{"formula": "SiH2 on the Si(100)-(2×1):H surface, one H on every dimer atom", "case": "intact molecule, surface coverage 0.85 nm^-2", "xc": "r2SCAN+rVV10", "remark": "at best metastable, as a reacted form is lower in r2SCAN+rVV10", "minimum Si-H distance between adsorbate Si and surface H [angstrom]": 1.63, "largest Δd(Si-H) on adsorption [angstrom]": -0.007}